According to CCSD(T)//ωB97X-D3(BJ), gaseous MoHCl2 (name: dichlorohydridomolybdenum) (remark: not checked against measurements) has an ionisation energy (vertical) of 8.92 eV, an adiabatic ionisation energy of 8.73 eV, an electron affinity at the fixed neutral geometry of 1.82 eV, an adiabatic electron affinity (AEA) of 2.49 eV and a vertical detachment energy of the anion of 2.89 eV.
According to r²SCAN-D4//ωB97X-D3(BJ), gaseous ReO (name: rhenium monoxide) (remark: a ground state's spin is unsure; lacks the spin-orbit correction) has an ionisation energy (vertical) of 8.22 eV.
At the ωB97M-V//ωB97X-D3(BJ) level, gaseous YCl3 (name: yttrium trichloride) (remark: not checked against measurements) shows an ionisation energy (vertical) of 11.57 eV, an adiabatic ionisation energy of 10.60 eV, an electron affinity at the fixed neutral geometry of 1.32 eV, an adiabatic electron affinity (AEA) of 1.45 eV and a vertical detachment energy of the anion of 1.61 eV.
According to CCSD(T)//ωB97X-D3(BJ), gaseous GaMeBr2 (name: dibromo(methyl)gallium) has an ionisation energy (vertical) of 10.47 eV.
At the ωB97M-V//ωB97X-D3(BJ) level, gaseous SbCl2(OEt) (name: dichloro(ethoxo)antimony) (remark: not checked against measurements) shows an ionisation energy (vertical) of 10.46 eV, an adiabatic electron affinity (AEA) of 1.49 eV and a vertical detachment energy of the anion of 3.30 eV.
According to r²SCAN-D4//ωB97X-D3(BJ), gaseous Ru(EtCp)Et(CO) (name: carbonyl(ethyl)(ethylcyclopentadienyl)ruthenium) (remark: not checked against measurements) has an ionisation energy (vertical) of 7.30 eV, an adiabatic ionisation energy of 6.88 eV, an adiabatic electron affinity (AEA) for forming the rearranged anion of 0.77 eV and a vertical detachment energy of the rearranged negative ion of 1.71 eV.
At the r²SCAN-D4//ωB97X-D3(BJ) level, gaseous Au(PMe3) (name: (trimethylphosphine)gold) (remark: not checked against measurements) shows an ionisation energy (vertical) of 5.91 eV, an adiabatic ionisation energy of 5.67 eV, an EA (adiabatic, anion made up of loosely associated fragments) of 1.03 eV and a vertical detachment energy of the anion (weakly bound fragments) of 2.43 eV.
At the r²SCAN-D4//ωB97X-D3(BJ) level, gaseous MoCp2Me2 (name: bis(cyclopentadienyl)dimethylmolybdenum) (remark: not checked against measurements) shows an ionisation energy (vertical) of 5.97 eV, an adiabatic ionisation energy of 5.73 eV, an adiabatic electron affinity (AEA) of 0.24 eV and a vertical detachment energy of the anion of 0.94 eV.